Calculated properties

* α-Al2O3 in R-3c, interstitial Au, in the lowest form on its migration path: DFT-r2SCAN (remark: not checked against measurements) lowest principal value of the elastic dipole (positive if it expands the crystal) (charge +1, Fermi level at the valence band top) 29.5 eV, middle principal value of the elastic dipole (positive if it expands the crystal) (charge +1, Fermi level at the valence band top) 34.0 eV, highest principal value of the elastic dipole (positive if it expands the crystal) (charge +1, Fermi level at the valence band top) 52.1 eV
* hexagonal La2O3 in P-3m1, Ge on La's site next to Ge on La's site, in its lowest form at each charge: DFT-r2SCAN (remark: not checked against measurements) lowest principal value of the elastic dipole (positive if it expands the crystal) (charge 0) -17.1 eV, middle principal value of the elastic dipole (positive if it expands the crystal) (charge 0) -12.3 eV, highest principal value of the elastic dipole (positive if it expands the crystal) (charge 0) 2.2 eV
* monoclinic ZrO2 in P21/c, Sc on Zr's site next to interstitial H, in its lowest form at each charge: DD-r²SCAN (remark: the pair may not be bound; not checked against measurements) lowest principal value of the elastic dipole (positive if it expands the crystal) (charge -2, Fermi level at the valence band top) -2.2 eV, middle principal value of the elastic dipole (positive if it expands the crystal) (charge -2, Fermi level at the valence band top) 2.8 eV, highest principal value of the elastic dipole (positive if it expands the crystal) (charge -2, Fermi level at the valence band top) 13.0 eV
* alpha-quartz silica, Sn on the Si site adjacent to S on the O site, lowest-energy configuration for each charge state: DFT-HSE06 (remark: the supercell may bias an open shell's anisotropy; not checked against measurements) lowest principal value of the elastic dipole (positive if it expands the crystal) (charge -1, Fermi level at the valence band top) 5.9 eV, middle principal value of the elastic dipole (positive if it expands the crystal) (charge -1, Fermi level at the valence band top) 11.0 eV, highest principal value of the elastic dipole (positive if it expands the crystal) (charge -1, Fermi level at the valence band top) 13.9 eV
* zircon-type hafnium silicate, Si antisite on the Hf site adjacent to N on the O site, lowest-energy configuration for each charge state: DD-r²SCAN (remark: not checked against measurements) lowest principal value of the elastic dipole (positive if it expands the crystal) (charge -1, Fermi level at the valence band top) -16.7 eV, middle principal value of the elastic dipole (positive if it expands the crystal) (charge -1, Fermi level at the valence band top) -7.1 eV, highest principal value of the elastic dipole (positive if it expands the crystal) (charge -1, Fermi level at the valence band top) 7.1 eV
* wurtzite GaN in P63mc, Ge on Ga's site next to Li on Ga's site, in its lowest form at each charge: DFT-r2SCAN (remark: not checked against measurements) lowest principal value of the elastic dipole (positive if it expands the crystal) (charge -1, Fermi level at the valence band top) -1.7 eV, middle principal value of the elastic dipole (positive if it expands the crystal) (charge -1, Fermi level at the valence band top) -1.3 eV, highest principal value of the elastic dipole (positive if it expands the crystal) (charge -1, Fermi level at the valence band top) 1.0 eV
* HZO (HfZrO4) in Pc, no. 7, W on the Hf site adjacent to Sr on the Hf site, ordered alloy, ground-state structure in each charge state: DD-r²SCAN (remark: not checked against measurements) lowest principal value of the elastic dipole (positive if it expands the crystal) (charge 0) 8.8 eV, middle principal value of the elastic dipole (positive if it expands the crystal) (charge 0) 13.0 eV, highest principal value of the elastic dipole (positive if it expands the crystal) (charge 0) 16.1 eV
* cubic yttria, Hf on the Y site adjacent to Ca on the Y site, lowest-energy configuration for each charge state: DFT-HSE06 (remark: the supercell may bias an open shell's anisotropy; unreliable, as a carrier is only weakly bound; not checked against measurements) lowest principal value of the elastic dipole (positive if it expands the crystal) (charge -1, Fermi level at the valence band top) -3.5 eV, middle principal value of the elastic dipole (positive if it expands the crystal) (charge -1, Fermi level at the valence band top) -3.0 eV, highest principal value of the elastic dipole (positive if it expands the crystal) (charge -1, Fermi level at the valence band top) -0.3 eV